- amorphous In-Ga-Zn-O (In:Ga:Zn = 1:4:1), O atom (bonded to 2 Ga and 1 Zn at 1.81 to 1.94 Å) (the higher in coupling of 2 such), no defects, quench #4: r2SCAN with semicore states (remark: such values missed their lab check; a learned potential made the glass) electric quadrupole coupling constant C_Q of the O-17 nucleus 5.45 MHz